At the HISS level, an O vacancy with added 2 H near the interface of Al2O3 on 4H-SiC(0001) (0.8 Å into the amorphous Al2O3 from interface 1, the Si face, (0001), of 4H-SiC against Al2O3) (remark: one site in one model; shallow levels aren't counted; the passivant doesn't stay bonded at the defect) shows a thermodynamically stable charge state with EF at the 4H-SiC valence band maximum of 4 e and a stable defect charge in the n-type limit (EF = E_CBM) of 4H-SiC of 0.00 e.